DFT results

| formula | symmetry | theory | formation energy [eV per atom] |
|---|---|---|---|
| cubic intermetallic Be₅Zn | #216 | HSE06 | 0.08 |